First-principles data

- Rb2TiIrO6 (Cmc21, orthorhombic): r2SCAN enthalpy of formation -1.86 eV/atom
- Ca(OH)Br (P63mc, hexagonal): r²SCAN+rVV10 enthalpy of formation -2.21 eV/atom
- K2Cr3S4 (Fmmm, orthorhombic): r²SCAN+rVV10 theoretical band gap 0.99 eV
- YbAgAs (P-62m, hexagonal): r2SCAN volumetric mass density 9.44 g/cm³, E_coh per atom 3.50 eV/atom, density of states at the Fermi level 0.05 per eV per atom